At the r²SCAN level, a (001) slab of TiPSe (thickness t ≈ 12 Å (ordered-cell indices), Te substitution at the outermost Se sites) shows an average DOS within approximately ±0.2 eV of the Fermi level of 0.303 states/eV per atom.

At the WC level, substitutional Au on the Zn site in Mg$_5$ZnO$_6$ [#123] (1 out of 4) (remark: doubtful) shows a net magnetic moment of the simulation cell (spin only) of 0.375 μB and a largest on-site spin moment of 0.165 μB.